cubic AgMgRhH6 (silver magnesium rhodium hydride) (F-43m), with the lattice vectors of NaMgRhH6
functional: DFT-PBEsol
ε_s: 20.0

cubic Be4Se3O (P-43m), uniaxial strain ∥ [110]: +1%
functional: DFT (LDA)
ε_s: 9.6

trigonal ZrPd2O6 (zirconium palladium oxide) (P-31m), uniaxial strain ∥ [1-100]: -1%
functional: DFT-r2SCAN
ε_s: 22.8

rhombohedral BaSb2Al2O7 (R32), uniaxial strain ∥ [11-20]: +1.2%
functional: DFT-r2SCAN
ε_s: 8.3

orthorhombic SiO2 (C2221), uniaxial strain ∥ [001]: +1.5%
functional: r2SCAN+D3(BJ)
ε_s: 3.9
experimental value: unstrained SiO2 (amorphous, fused quartz): static permittivity = 3.9 (at 1 MHz)

orthorhombic BaMg2O3 (barium magnesium oxide) (Immm), at a pressure of 12 GPa
functional: r2SCAN+D3(BJ)
ε_s: 11.7

orthorhombic CsYZnSe3 (cesium yttrium zinc selenide) (Cmcm)
functional: DFT-PBEsol
ε_s: 11.8

Ag2PbO2 (C2/c), +2.4% biaxial strain in the (010) plane, other dimensions held
functional: DFT-PBEsol
ε_s: 13.9

tetragonal PbMg4SeTe4 (I4/mmm), at a pressure of 2 GPa
functional: DFT-r2SCAN
remark: doubtful
ε_s: 29.5

tetragonal ordered Sc0.5Al0.5N (I41/amd), -1.5% isotropic strain within the (110) plane
functional: DFT-PBEsol
remark: doubtful
ε_s: 69.4

B3 BeSe, at a pressure of 20 GPa
functional: r2SCAN+D4
ε_s: 6.8

monoclinic K2ScSbTe4 (P2/m)
functional: DFT-r2SCAN
ε_s: 24.7

hexagonal YLiO2 (yttrium lithium oxide) (P63/mmc)
functional: DFT-r2SCAN
ε_s: 17.1

cubic Sr2AlAsO6 (Fm-3m), uniaxial strain ∥ [111]: -1%
functional: DFT-r2SCAN
ε_s: 16.6

Li7TaO6 (R3), +1.2% uniaxial strain along [0001]
functional: DFT-r2SCAN
ε_s: 12.6

tetragonal ordered Mg0.25Hg0.25Zn0.5Te (I-42m)
functional: DFT-PBEsol
remark: doubtful
ε_s: 12.6

orthorhombic Li3ClI2 (Imm2), -1.5% isotropic strain within the (001) plane
functional: DFT-PBEsol
ε_s: 5.1

tetragonal ordered In0.4Al0.6P0.2As0.8 (I-4m2), at a pressure of 6 GPa
functional: DFT-PBEsol
remark: doubtful
ε_s: 12.4

tetragonal MgAl2Se4 (magnesium aluminum selenide) (P-42m)
functional: DFT-PBEsol
ε_s: 8.4

rhombohedral Mg2In2O5 (magnesium indium oxide) (R3m)
functional: DFT-PBEsol
ε_s: 14.3

monoclinic CsNaCdO2 (cesium sodium cadmium oxide) (C2/m)
functional: DFT-r2SCAN
ε_s: 11.6

tetragonal Li2CdPbO4 (lithium cadmium lead oxide) (I-42m)
functional: DFT-PBEsol
remark: doubtful
ε_s: 11.9

Cs2Ga2BrCl5 (P1), +1% biaxial strain in the (001) plane
functional: DFT-PBEsol
ε_s: 6.4

triclinic KSnAlF6 (potassium tin aluminum fluoride) (P1)
functional: DFT-PBEsol
ε_s: 18.8